Calculated properties

| crystal | symmetry | system | functional | remark | surface energy [J/m²] |
|---|---|---|---|---|---|
| TaNbN(100) surface | P4/nmm | 4.7 Å film | PBEsol | - | 2.7 |
| PbSnSSe | R3m | (11-20) surface, 8.5 Å film | LDA | doubtful: it includes the strain energy of another functional's geometry | 0.4 |